a study of an altermagnet's splitting in HSE06 (with r2SCAN+U's k-mesh correction) predicts that ramsdellite MnO₂ [Pnma, #62] (remark: from a coarse k-mesh) has an average altermagnetic spin splitting (HSE06) of 0.038 eV.

r²SCAN predicts that Zn₃ScN₃ (zinc scandium nitride) [R3m, #160] has a total magnetic moment per atom of 0.0 μ_B/atom.

G0W0 from r2SCAN gives Rb₃AsTeS₃ [Pnma, #62] (start: r²SCAN) a smallest direct quasiparticle gap from G0W0 on top of r2SCAN of 3.81 eV and a direct QP gap minus fundamental QP gap (G_0W_0 from r2SCAN) of 0.00 eV.

r²SCAN predicts that CoMnN (cobalt manganese nitride) [P4/mmm, #123] has a K0 of 162 GPa.

r2SCAN+U gives FePdTeO6 [P312] a K0 of 141 GPa.

r²SCAN gives TaNbOs₆C₂ (tantalum niobium osmium carbide) [P4/mmm, #123] a shear modulus G of 173 GPa and an E-modulus of 446 GPa.

r²SCAN gives NaGeRuO₅ [C2/c, #15] an E_form of -1.6 eV/atom.

r2SCAN+rVV10 predicts that RuVO₅ (ruthenium vanadium oxide) [Pmm2, #25] has a mean atomic volume of 12 Å3/atom.

r²SCAN predicts that LiSiBO₄ [I4̄, #82] has a density of 2.77 g/cm^3, a formation energy with respect to competing phases of -8 meV/atom and a cohesive energy Ec of 6.14 eV/atom.

r²SCAN predicts that the Na₂Se₂O₇ (101) surface [Pnma, #62] has an E_surf of 0.2 J/m^2.

r2SCAN+U+rVV10 predicts that Co₂ZrNbF₁₂ (cobalt zirconium niobium fluoride) [R3̄, #148] has a density of 4.14 g/cm^3 and a formation energy with respect to competing phases of 44 meV/atom.

r²SCAN predicts that BaNi2N2 [I4/mcm] has a density of 5.74 g/cm^3, a formation energy with respect to competing phases of 88 meV/atom, a cohesive energy Ec of 4.50 eV/atom and an electronic DOS g(EF) of 0.32 per eV per atom.

r²SCAN predicts that CmNi [Cmcm, #63] has a largest atomic magnetic moment of 6.80 μ_B, a magnetisation μ0M of 0.00 T, a magnitude of the spin polarization at the Fermi level of 0.00 % and an energy change from FM to the most stable non-FM ordering of -27 meV per magnetic atom.

HSE predicts that AlPO4 [I-4] has a calculated Eg of 7.3 eV. In experiments on AlPO4 (phase not stated), the optical gap is 8.1 eV.

r2SCAN+rVV10 gives In₂SbSe₅ [C2/m, #12] a mean atomic volume of 28 Å3/atom.

r2SCAN+rVV10 predicts that Hf₂Si₃ (hafnium silicide) [Pmmn, #59] (spin-restricted) has a calculated Eg of 0.0 eV.